DFT results

At the DFT (PBEsol) level, tetragonal WSi2 in I4/mmm (-1.5% uniaxial strain along [100]) shows a density of states N(E) averaged over approximately EF ± 0.2 eV of 0.098 states/eV per atom.